Calculated properties

Fr$_3$MnO$_4$ (#44), N substituting for O (6-fold site), 1 out of 16; r²SCAN; lattice constant a: 6.446 Å; lattice constant b: 8.990 Å; lattice constant c: 6.883 Å; mean distance from the doped site to its nearest neighbour: 1.593 Å; change in volume per atom: 0.119 %